the reaction RuCl4* + AlH2* → AlH2Cl* + RuCl3* on Al/Ru-terminated RuAl(110)
functional: rev-vdW-DF2
remark: further bonds break past the saddle
breaking Ru-Cl bond distance at the TS: 2.58 angstrom
d$_{TS}$(Cl-Al), forming bond: 2.45 angstrom
imaginary frequency of the transition state (magnitude, rigid slab): 73 cm^-1
net Bader charge of the adsorbate at the transition state: -1.15 e
ZPVE correction to the forward barrier height: -0.04 eV